DFT results

* splitting of an adsorbed NHNH molecule into 2 NH adspecies on Rh(211): harmonic transition-state theory on RPBE//rev-vdW-DF2 log10 of the forward rate constant in s⁻¹ (200 °C) 5.9, log10 of the forward rate constant in s⁻¹ (300 °C) 7.3, log10 of the forward rate constant in s⁻¹ (400 °C) 8.2, log10 of the backward rate constant in s⁻¹ (300 °C, per site at unit coverages) -4.4, log10 of the reaction probability per collision from the gas (300 °C) 0.0
* alpha-cristobalite SiO2 (101) surface carrying 4.9 × 10¹⁴ single silanols/cm², band of the O-H stretch of OH bonded to Hf and Si (one mode per cell) at the reacting site after the step Hf-O-H* + SiH3(NiPr2) → Hf-O-SiH3* + HNiPr2 (earlier: HfCl4 binds at O-H and loses Cl as HCl, then H2O replaces the grafted group's Cl with OH, releasing HCl (three times)), in-plane cell area of 1.6 nm²: r²SCAN+rVV10 (remark: the product may have lower forms) mean length of the stretching bonds 0.969 Å, Cartesian force constant between the bond's two atoms (along the bond) 46.3 eV/Å²
* diamond cubic Si in Fd-3m, In on Si's site next to interstitial O, charge 0, spin 1/2, about Cs symmetry, nucleus: Si with 4 Si at 2.35 to 2.36 Å, 7.47 Å from the atom with the most spin: HSE06 (remark: the isotropic part lacks core polarization) isotropic ²⁹Si hyperfine coupling a -24.1 MHz, axial ²⁹Si hyperfine coupling b (A∥ = a + 2b) -3.65 MHz
* ZrSiO4 in I41/amd, vacancy of Si, in its lowest form at each charge: HSE06 (remark: the same atoms are lower as another defect; a doubtful state; not checked against measurements) transition level above valence band (0/-1) 2.28 eV, pressure coefficient of the transition level's height above the valence band (0/-1) -1 meV/GPa, pressure coefficient of the transition level's depth below the conduction band (0/-1) 29 meV/GPa
* adsorbed Al cluster of size n = 6 on an isolated MoS2 monolayer with a 1/16 fraction of S vacancies in its top S plane, without surface reaction: HSE06+D3(BJ)//r²SCAN+rVV10 (remark: the same calculation in r2SCAN+rVV10 missed its lab check; the flat form isn't level) energy of the heaped or upright form less the flat-lying form -0.16 eV
* cubic indium phosphide in F-43m, Si_In-Vac_In pair, charge -2, Cs symmetry, local vibrational mode: the 2nd highest of 6 found about its light atoms: r2SCAN (remark: further local modes may be missing) harmonic wavenumber 393 cm-1, harmonic wavenumber (64-site cell, one k-point) 396 cm-1, harmonic wavenumber (³⁰Si in place of ²⁸Si at the defect's Si) 385 cm-1
* reaction in which HF2⁻, accompanied by NH4⁺, splits the Si–N bond of the silicon nitride model fragment SiF3-N(SiH3)2 in an aqueous medium, associative mechanism, not the lowest pathway located, 3 additional explicit waters, preformed etchant complex at 1 mol/L: LC-ωPBE-D3(BJ)/SMD//B3LYP-D4 (remark: this method missed its lab check; rough, as a constrained structure stands in for a saddle; ωB97M-V's Si-N barriers are far below those from measured etch rates) Gibbs energy barrier at 25 °C (largest rise from the reactants or any minimum reached first) 36.3 kJ/mol
* the gas-phase reaction cod → cyclo[CCCH2CH2CHCHCH2CH2] + H2, cod: 1,5-cyclooctadiene: RPBE//PBE0-D3(BJ) (remark: not checked against measurements) reaction enthalpy at 298 K 181.1 kJ/mol
* wurtzite GaN with Sc on 50% of the cation sites, (0001) film at -2% biaxial strain, one quasi-random Ga24Sc24N48 cell, single domain: r²SCAN+rVV10 (remark: not checked against measurements) piezoelectric constant e33 1.79 C/m², piezoelectric constant e31 -0.64 C/m², piezoelectric constant e15 -0.31 C/m², piezoelectric constant e31,f of a clamped film -1.84 C/m²
* amorphous multicomponent oxide with In, Ga and Zn cations in a mole ratio of 1:2:1, O atom (bonded to 2 In and 2 Ga; to 1 In and 2 Ga without the defect; 2.58 Å from the defect) at interstitial H (charge -1; as H on metal; nearest metals Ga at 1.6 Å, Ga at 2.4 Å, Ga at 2.7 Å, Ga at 2.8 Å and Zn at 3.4 Å): r2SCAN (remark: such values missed their lab check; a learned potential made the glass; usually not the lowest form at this charge) quadrupole coupling C_Q of ¹⁷O -3.70 MHz, field-gradient asymmetry η 0.42
* hydrolytic cleavage of the silicon–oxygen bond of the SiO2 model compound Si(OH)3-OSiH3 by H2O in an aqueous medium, 1 further explicit water, in pure water, associative path: ωB97M-V/SMD//B3LYP-D4 (remark: this method missed its lab check; the change with temperature is unreliable) Gibbs energy barrier at 80 °C (largest rise from the reactants or any minimum reached first) 122.5 kJ/mol, log10 of the Eyring rate per bond in s⁻¹ (80 °C, in pure water) -5.2, Gibbs energy barrier at 160 °C (largest rise from the reactants or any minimum reached first) 136.9 kJ/mol, log10 of the Eyring rate per bond in s⁻¹ (160 °C, in pure water) -3.6
* bare Ru(0001) versus amorphous SiO2 with 4.1 OH per nm², initial uptake of (ethylcyclopentadienyl)(pyrrolyl)ruthenium after the inhibitor acetic acid (100 Pa; a full layer wherever it stays), precursor at 10 Pa: transition-state theory on rev-vdW-DF2//r²SCAN+rVV10 (no better than guessing on published processes) (remark: this method missed its lab check on sticking probabilities; first steps on ideal surfaces, not a film's selectivity; one patch of a glass that a learned potential made; the slab has a lower form; this approach missed its lab check on selectivity; uptake on Ru(0001) is rough; uptake on SiO2 is rough) log10 of the uptake rate on Ru(0001) over that on SiO2 (150 °C) -45.6
* surface-hydroxylated m-HfO2(-111) (2.3 OH_t and 2.3 OH_br per nm²), N atom (bonded to 2 H and C, and to Hf of the surface) of intact adsorbed (3-aminopropyl)triethoxysilane, adsorption density 0.76 nm⁻²: PBEsol ΔSCF on r²SCAN+rVV10 geometries (remark: its lab check passed, but had no case like this; partly dissociated, with a bond stretched by over 18%; a bond of the surface opens) core-level N 1s binding energy (from the vacuum level of the adsorbate-free surface, calibrated to one measured line) 404.93 eV
* clean Ru(0001), reaction Hf(NMe2)4 → Hf(NMe2)3* + NMe2* (Hf(NMe2)4 = tetrakis(dimethylamido)hafnium) at a full inhibitor layer of benzenethiol (bound by PhSH → C6H5* + S* + ½ H2; 1.9 per nm²), 1.57 nm² periodic slab, gas held at 10 Pa: transition-state theory on optB88-vdW//r²SCAN+rVV10 (remark: not checked against measurements; an unconfirmed saddle; the inhibitors move aside, over an unknown barrier; the product can fall back, so it assumes a further step that takes 1 s; with estimated vibrations) log10 of the net rate per site in s⁻¹, ignoring competing reactions (150 °C) -17.2, log10 of the net rate per site in s⁻¹, ignoring competing reactions (250 °C) -16.3, log10 of the net rate per site in s⁻¹, ignoring competing reactions (350 °C) -16.9
* SiGe (space group F-43m) doped with 7.3×10²⁰ cm⁻³ Bi occupying 3.12% of the Si sublattice, non-SOC calculation, ordered alloy host at its undoped r2SCAN lattice constants, periodic neutral impurity array: TASK on r²SCAN geometries (remark: not checked against measurements) shift of the valence band edge on doping (aligned at the host's cores) -0.023 eV, spectral weight kept by the valence band edge 98 %, share of the valence band edge on Bi 2.9 %, shift of the conduction band edge on doping (aligned at the host's cores) -0.109 eV, spectral weight kept by the conduction band edge 77 %, share of the conduction band edge on Bi 6.4 %
* SiClI3* on Si-terminated TiSi(210) (cell axes b < c < a): rev-vdW-DF2 (remark: an adsorbate has partly split; some starts fell apart, so it may be short-lived) shortest bond from adsorbate Si to surface Si 2.68 Å, shortest bond from adsorbate I to surface Ti 2.73 Å, Cl-Si bond length within the adsorbate 2.12 Å, longest Si-I bond length within the adsorbate 2.97 Å
* an O vacancy in amorphous In-Ga-Zn oxide (In:Ga:Zn = 3:1:2), mean over sites: DD-PBE0 (remark: a learned potential made the glass; not checked against measurements; leaves out sites that trap nothing, so probably too deep for the whole film; some of its traps are shallow in r2SCAN, and may ionise in a larger cell) transition level below conduction band (+2/0) 0.00 eV, transition level below conduction band (+2/0, after any downhill hop at each charge) -0.15 eV, transition level below conduction band (+2/0, with both charges kept at one site) 0.17 eV
* electron-attachment-induced fragmentation of vapor-phase ZnF2 into ZnF⁻ and neutral F: ωB97M-V//ωB97X-D3(BJ) (remark: not checked against measurements) thermochemical threshold energy at 0 K 3.15 eV
* the reaction Al(CH3)ClI* → Al(CH3)Cl* + I* on Al-terminated θ-CuAl2(001): rev-vdW-DF2 (remark: this method missed its lab check) activation barrier from the adsorbed reactant 0.19 eV, energy of the transition state relative to the gas-phase reactant -1.63 eV
* one Zn atom filling a single Sc vacancy 4.9 Å beneath the Al/Sc-terminated (111) facet of Al3Sc: r²SCAN+rVV10 on rescaled rev-vdW-DF2 geometries (remark: the same calculation in rev-vdW-DF2 missed its lab check on pure metals) substitution energy (Zn taken from solid Zn, Sc returned to solid Sc) 3.00 eV
* OH⁻ attack on SiH(SiH3)2–F (molecular model of silicon after a halogen etch) in water with rupture of the Si–F bond, 1 M etchant, 3 more waters treated explicitly, associative channel: PBE0-D3(BJ)/SMD//B3LYP-D4 (remark: this method missed its lab check) Gibbs energy of the reactant complex relative to the separated reactants (25 °C) 38.0 kJ/mol, Gibbs energy of the intermediate relative to the separated reactants (adduct, 25 °C) -10.5 kJ/mol, Gibbs energy of the second transition state relative to the separated reactants (Si-F breaks, 25 °C) -3.6 kJ/mol, Gibbs energy of the product complex relative to the separated reactants (25 °C) -33.6 kJ/mol
* gas-phase abstraction SiH(N(CH3)2)3 + OH → Si(N(CH3)2)3 + H2O: ωB97M-V//ωB97X-D3(BJ) Eckart tunneling factor at the highest transition state (100 °C) 1, Eckart tunneling factor at the highest transition state (200 °C) 1, Eckart tunneling factor at the highest transition state (300 °C) 1, Eckart tunneling factor at the highest transition state (400 °C) 1
* wurtzite zinc oxide, Vac_O, charge +1, spin 1/2, about C3v symmetry, nucleus: Zn with 4 O at 1.96 to 1.97 Å, 3.25 Å from the atom with the most spin: DD-PBE0 on HSE06 geometries (remark: this charge is never the stable one) quadrupole coupling eQVzz/h of ⁶⁷Zn -1.41 MHz, net spin on the atom (in its Voronoi cell) 0.004 electrons
* gas-phase dissociative ionization e⁻ + Ti(C5Me5)(OMe)2 → Ti(C5Me5)(OMe) + OCH3⁺ (rearranged) + 2 e⁻: ωB97M-V//ωB97X-D3(BJ) (remark: not checked against measurements) thermochemical threshold energy at 0 K 11.62 eV
* amorphous oxide of In and Zn in the atomic ratio 1:2, In atom (with a share of the trapped electrons; neighbours O at 2.13, 2.25, 2.28 and 2.32 Å; nearest metal Zn at 2.62 Å; 4.24 Å from the defect) at interstitial H (charge -1; as a hydroxyl; nearest metals Zn at 2.5 Å, Zn at 2.5 Å, Zn at 2.6 Å, Zn at 2.6 Å and In at 2.7 Å): LAK ΔSCF on r²SCAN geometries (remark: not checked against measurements; a learned potential made the glass; it may ionize in a larger cell; metals trap two of the electrons, and in HSE06 such forms are almost never as stable as charge +1; without the cell's charged background, about 0.2 eV higher per unit of positive charge) core-level In 3d binding-energy shift (relative to its element's mean in the defect-free film) -0.38 eV
* gas-phase dissociative electron attachment e⁻ + CH2FCH=CH2 → C2H3⁻ + CH2F, parent molecule: 3-fluoropropene: ωB97M-V//ωB97X-D3(BJ) (remark: not checked against measurements) thermochemical threshold energy at 0 K 3.65 eV
* Be/Ti co-substituted wurtzite GaN with cation-site fractions of 4.17% Be and 4.17% Ti, stress-free, Ga44Be2Ti2N48 SQS supercell, one configuration: r2SCAN (remark: not checked against measurements) lattice constant a 3.175 Å, lattice constant c 5.160 Å
* RuCpEt(CO)2 adsorbed on bare Cu2O(111), coverage 0.81 per nm², intact: HSE06-D3//r²SCAN+rVV10 (remark: not checked against measurements; the surface is metastable, as it has a lower form) adsorption energy (negative if bound) -1.34 eV
* I atom loss from gas-phase SiBrI2⁻ to give SiBrI⁻: ωB97M-V//ωB97X-D3(BJ) (remark: not checked against measurements) dissociation energy at 0 K 3.09 eV
* gaseous SiHBr, name: bromosilylene: ωB97X-D3(BJ) Si-H distance 1.519 Å, Si-Br distance 2.235 Å, Br-Si-H angle 94 degrees
* Si_N(inner) in freestanding 1L MoSi2N4: r²SCAN+rVV10 with spin–orbit coupling (remark: the same atoms are lower as another defect; such values missed their lab check) transition level above valence band (0/-1) 0.47 eV, transition level below conduction band (0/-1) 1.43 eV, transition level relative to the vacuum level (0/-1) -5.01 eV
* reaction Rh(C2H4)2(Cp)* → Rh(C2H4)(Cp)* + C2H4* on Al/Rh-terminated RhAl(110): rev-vdW-DF2 (remark: this method puts whole depositions too far uphill) reaction energy (each species adsorbed separately) -1.56 eV